{"compound": "N at a subsurface interstitial site of the Al-terminated γ-phase TiAl(110) surface", "system": "indices of the four-atom cell, 1.5 N atoms/nm², most stable site 2.15 to 5 Å deep", "method": "rev-vdW-DF2", "height h of N above the top atoms of the bare surface [Å]": -5.51, "nearest-neighbor N–Ti distance [Å]": 2.04, "nearest-neighbor N–Al distance [Å]": 2.06, "N Bader charge [e]": -2.15}
{"compound": "wurtzite GaN", "space_group": "P63mc", "system": "Ca_Ga–Li_Ga center, charge -2, spin 1/2, about Cs symmetry, nucleus: Ga with 4 N at 1.90 to 1.96 Å, 1.9 Å from the atom with the most spin, mean of 2 alike", "method": "DD-PBE0 on HSE06 geometries", "e²qQ/h for ⁶⁹Ga [MHz]": -10.3, "atomic spin population (Voronoi partitioning) [electrons]": -0.004}
{"compound": "hydroxylated hexagonal La2O3(0001) surface at a coverage of 10.0 OH nm⁻²", "system": "Mo atom (bonded to 6 F, and to O of the surface) of intact adsorbed MoF6, surface coverage 0.83 nm⁻²", "method": "r2SCAN on r2SCAN+rVV10 geometries", "remark": "one of several forms of this termination; the surface is metastable, as it has a lower form; a bond of the surface opens", "Bader effective charge of molybdenum in the ground state [e]": 3.05}
{"compound": "Al2O3 on In0.5Ga0.5As(001) with cation termination", "system": "Al atom (bonded to 4 O at 1.69 to 1.97 Å; 2.8 Å from the defect's centre; 3.4 Å into the amorphous Al2O3 from the interface) at an O vacancy (charge +2; 0.8 Å into the amorphous Al2O3 from the interface) in a stack", "method": "HSE06 ΔSCF", "remark": "atoms' shifts narrowly missed their lab check; one small model of the interface; the alloy is an ordered stand-in; atoms move off their sites; the frozen core made Al's shifts 12% off in test molecules", "EB − ⟨EB⟩ for Al 2p (average taken inside the amorphous Al2O3 without the defect) [eV]": 0.86}
{"compound": "amorphous In-Ga-Zn oxide (In:Ga:Zn = 2:1:3)", "system": "In atom (bonded to 4 O and 1 H; to 5 O without the defect; 1.91 Å from the defect) at an O vacancy holding one H (charge +1; as H on metal; the missing O was bonded to 1 In and 2 Zn; nearest metals Zn at 1.8 Å, In at 2.0 Å, Zn at 2.6 Å, Zn at 3.4 Å and Zn at 3.4 Å)", "method": "HSE06 on r2SCAN geometries", "remark": "such values missed their lab check, which had only other elements; a learned potential made the glass", "nuclear quadrupole interaction constant C_Q(¹¹⁵In) [MHz]": -332}
{"compound": "hydroxylated monoclinic (-111) HfO2 with surface densities of 2.3 × 10¹⁴ cm⁻² terminal OH, 2.3 × 10¹⁴ cm⁻² bridging OH and 2.3 × 10¹⁴ cm⁻² H2O", "system": "surface O atom (bonded to H and Hf, and to Zr of the adsorbate; 0.1 Å below the adsorbate-free surface's top heavy atom) beside the adsorbed product of the step O-H* + Zr(NMe2)4 → O-Zr(NMe2)3* + HNMe2, surface coverage 0.76 nm⁻²", "method": "HSE06 ΔSCF on r2SCAN+rVV10 geometries", "remark": "its lab check passed, but had no case like this; the product may have lower forms", "O 1s core-level binding energy (CLBE, from the surface's pre-adsorption vacuum level, aligned to one measured peak) [eV]": 536.53, "XPS chemical shift of O 1s from the substrate component [eV]": 1.81}
{"compound": "gaseous GaF2(OH)", "system": "name: difluoro(hydroxo)gallium", "method": "G0W0@ωB97X-D3(BJ)//ωB97X-D3(BJ)", "electron binding energy of occupied level 1, numbered downward from the highest with degenerate levels taken together [eV]": 13.0}
{"compound": "protonolysis reaction AlH(CH3)2 + (CH3)2NNH2 → Al(CH3N(CH3)NH)(CH3)2 + H2 in the gas phase", "method": "ωB97M-V//ωB97X-D3(BJ)", "reaction enthalpy ΔHr (298 K) [kJ mol⁻¹]": -94.8, "Gibbs free energy of reaction at 100 °C and 1 bar [kJ mol⁻¹]": -72.9, "Gibbs free energy of reaction at 200 °C and 1 bar [kJ mol⁻¹]": -67.5, "Gibbs free energy of reaction at 300 °C and 1 bar [kJ mol⁻¹]": -62.5, "Gibbs free energy of reaction at 400 °C and 1 bar [kJ mol⁻¹]": -57.7}
{"compound": "amorphous GaZnO_x (Ga/Zn = 1/2)", "system": "Zn atom (neighbours O at 1.90, 1.90, 1.98 and 2.28 Å; nearest metal Ga at 2.92 Å; 2.72 Å from the defect) at interstitial H (charge +1; as a hydroxyl; nearest metals Ga at 2.4 Å, Zn at 2.5 Å, Zn at 2.5 Å, Zn at 2.7 Å and Zn at 2.7 Å)", "method": "LAK ΔSCF on r2SCAN geometries", "remark": "not checked against measurements; a learned potential made the glass; includes a lasting rearrangement of the glass; without the cell's charged background, about 0.2 eV higher per unit of positive charge", "ΔBE(Zn 2p) relative to the Zn mean in the defect-free film [eV]": -0.14}
{"compound": "Zr(C2H4)Cp2Cl adsorbed on Al-terminated D023-ZrAl3(110)", "method": "RPBE//rev-vdW-DF2", "remark": "the same calculation in rev-vdW-DF2 missed its lab check", "ΔEf [Zr(s), CH4(g), HCl(g), H2(g) reference] [eV]": 11.82}
{"compound": "Ta substituting on the W site at the (211) twin interface in C11b-type WSi2", "system": "one segregated atom for every 0.85 nm² of boundary", "method": "PBEsol", "remark": "not checked against measurements", "minimum segregation energy over all sites, relative to a substitutional site in bulk WSi2 (negative if bound) [eV]": -0.25}
{"compound": "decomposition of surface-bound Ir(CH2CHCH2) to surface-bound Ir(CH2CHCH) and H on Si-terminated IrSi(011) (b < a < c) bearing an Si precoverage of 15.3 per nm²", "system": "surface cell area 1.57 nm²", "method": "r2SCAN+rVV10//rev-vdW-DF2", "remark": "the same calculation in rev-vdW-DF2 missed its lab check on clean surfaces' barriers; the surface itself rearranges; the layer is metastable; it binds differently on the clean surface", "ΔETS relative to the clean surface (gas-phase reference for both) [eV]": -1.09}
{"compound": "cubic BAs", "space_group": "F-43m", "system": "C_As–H_i center, charge -1, C3v symmetry, local vibrational mode: the 3rd highest of 7 found about its light atoms, 2-fold degenerate", "method": "HSE06 at r2SCAN's lattice", "remark": "further local modes may be missing", "harmonic wavenumber for a supercell of 64 lattice sites with single-k-point sampling [cm^-1]": 902}
{"compound": "amorphous GaZnO_x (Ga/Zn = 1/5)", "system": "O atom (bonded to 4 Zn at 1.91 to 2.08 Å), undefected host, quenched structure no. 6", "method": "HSE06 on r2SCAN geometries", "remark": "such values missed their lab check; a learned potential made the glass; the sign means little, as η is near 1", "¹⁷O QCC (C_Q) [MHz]": 2.42}
{"compound": "the first intermediate in the aqueous cleavage of the Ga-O bond of Ga(OH)2(H2O)-OSi(OH)3 (a cluster model of a silicate of Ga) by HF with H3O⁺", "system": "3 further explicit waters, etchant at 1 mol/L, its parts already together, a path on which the metal first binds the new group; at this point: with the bond whole and a new group other than water on the metal", "method": "ωB97M-V/SMD//B3LYP-D4", "Wiberg bond index (WBI) for the Ga-O bond to the departing group": 0.55, "Ga–F Wiberg index for the newly created bond": 0.52}
{"compound": "interstitial C close to the interfaces between SiO2 and both polar basal faces of 4H-SiC (model 3)", "system": "0.9 Å into the amorphous SiO2 from interface 1, the Si face, (0001), of 4H-SiC against SiO2, bonded to 1 C + 1 H at charge +2, bonded to 1 C + 1 H + 1 Si at charge -2", "method": "r2SCAN", "remark": "one site in one model; the defect moves or rebonds away from this site; the same calculation in HSE06 missed its lab check", "+1/0 trap level above the valence band edge of 4H-SiC [eV]": 0.56}